Calculated properties

When a Zn atom (neighbours O at 1.90, 2.01, 2.06 and 2.11 Å; nearest metal Ga at 2.73 Å; 2.24 Å from the defect) at an O vacancy (charge +1; the missing O was bonded to 2 Ga and 1 Zn; nearest metals Ga at 1.9 Å, Zn at 2.2 Å, Ga at 2.7 Å, Ga at 3.1 Å and Ga at 3.3 Å) in a-GaZnO (Ga:Zn = 2:1) is calculated with LAK on r2SCAN geometries (remark: not checked against measurements; a learned potential made the glass; the isotropic part lacks core polarization; this form is never the stable one in HSE06), the A_iso(⁶⁷Zn) is 8.3 MHz, the ⁶⁷Zn hyperfine principal value (smallest in magnitude) is 6.4 MHz, the principal ⁶⁷Zn HFCC (middle in magnitude) is 8.2 MHz and the principal ⁶⁷Zn HFCC (largest in magnitude) is 10.3 MHz.

We ran LAK on r2SCAN geometries on a Zn atom (neighbours O at 1.89, 1.95, 2.03 and 2.06 Å; nearest metal Zn at 2.67 Å; 4.77 Å from the defect) at an O vacancy holding one H (charge 0; as H on metal; the missing O was bonded to 2 In and 1 Zn; nearest metals Zn at 1.8 Å, In at 1.8 Å, In at 3.3 Å, Ga at 3.5 Å and In at 3.5 Å) in amorphous In-Ga-Zn-O (In:Ga:Zn = 4:2:3) (remark: not checked against measurements; a learned potential made the glass; it may ionize in a larger cell; the isotropic part lacks core polarization; this form is never the stable one in HSE06) and found that its A_iso(⁶⁷Zn) is -5.2 MHz, its ⁶⁷Zn hyperfine principal value (smallest in magnitude) is -2.1 MHz, its principal ⁶⁷Zn HFCC (middle in magnitude) is -4.8 MHz and its principal ⁶⁷Zn HFCC (largest in magnitude) is -8.8 MHz.

When a Zn atom (neighbours O at 1.90, 1.91 and 1.94 Å; nearest metal In at 2.97 Å; 1.89 Å from the defect) at an O vacancy with one H 2.0 Å away (charge 0; as H on metal; the missing O was bonded to 2 In and 2 Zn; the metals nearest to the vacant site are Zn at 1.9 Å, In at 2.0 Å, In at 2.2 Å, Zn at 3.0 Å and Zn at 3.3 Å) in a-InZnO (In:Zn = 1:2) is calculated with HSE06 on r2SCAN geometries (remark: not checked against measurements; a learned potential made the glass; it may ionize in a larger cell; the isotropic part lacks core polarization; this form is never the stable one in HSE06), the A_iso(⁶⁷Zn) is 67.7 MHz, the ⁶⁷Zn hyperfine principal value (smallest in magnitude) is 61.0 MHz, the principal ⁶⁷Zn HFCC (middle in magnitude) is 62.7 MHz and the principal ⁶⁷Zn HFCC (largest in magnitude) is 79.5 MHz.

When a Zn atom (neighbours O at 1.88, 1.93 and 2.10 Å; H at 1.80 Å; nearest metal In at 2.75 Å; 1.8 Å from the defect) at an O vacancy holding one H (charge 0; as H on metal; the missing O was bonded to 3 In and 1 Zn; nearest metals Zn at 1.9 Å, In at 2.0 Å, In at 2.3 Å, In at 2.6 Å and Zn at 3.7 Å) in amorphous In-Ga-Zn-O (In:Ga:Zn = 1:1:2) is calculated with r2SCAN meta-GGA (remark: not checked against measurements; a learned potential made the glass; it may ionize in a larger cell; the isotropic part lacks core polarization; this form is never the stable one in HSE06), the A_iso(⁶⁷Zn) is 38.8 MHz, the ⁶⁷Zn hyperfine principal value (smallest in magnitude) is 34.3 MHz, the principal ⁶⁷Zn HFCC (middle in magnitude) is 38.5 MHz and the principal ⁶⁷Zn HFCC (largest in magnitude) is 43.5 MHz.

When a Zn atom (neighbours O at 1.87, 1.92 and 2.00 Å; nearest metal Ga at 2.64 Å; 4.89 Å from the defect) at an O vacancy holding one H (charge 0; as H on metal; the missing O was bonded to 2 Ga and 2 Zn; nearest metals Ga at 1.8 Å, Zn at 1.8 Å, Zn at 2.5 Å, Ga at 2.6 Å and Zn at 3.3 Å) in amorphous In-Ga-Zn-O (In:Ga:Zn = 1:1:4) is calculated with HSE06 on r2SCAN geometries (remark: not checked against measurements; a learned potential made the glass; it may ionize in a larger cell; the isotropic part lacks core polarization; this form is never the stable one in HSE06), the A_iso(⁶⁷Zn) is 113 MHz, the ⁶⁷Zn hyperfine principal value (smallest in magnitude) is 103 MHz, the principal ⁶⁷Zn HFCC (middle in magnitude) is 104 MHz and the principal ⁶⁷Zn HFCC (largest in magnitude) is 133 MHz.

When a Zn atom (neighbours O at 1.93, 1.98, 2.01 and 2.09 Å; nearest metal Zn at 2.76 Å; 2.12 Å from the defect) at an O vacancy holding one H (charge 0; as H on metal; the missing O was bonded to 4 Zn; nearest metals Zn at 1.8 Å, Zn at 1.9 Å, Zn at 2.1 Å, Zn at 2.4 Å and Zn at 3.6 Å) in a-GaZnO (Ga:Zn = 1:5) is calculated with HSE06 on r2SCAN geometries (remark: not checked against measurements; a learned potential made the glass; the isotropic part lacks core polarization; this form is never the stable one in HSE06), the A_iso(⁶⁷Zn) is 13.7 MHz, the ⁶⁷Zn hyperfine principal value (smallest in magnitude) is 12.8 MHz, the principal ⁶⁷Zn HFCC (middle in magnitude) is 13.2 MHz and the principal ⁶⁷Zn HFCC (largest in magnitude) is 15.1 MHz.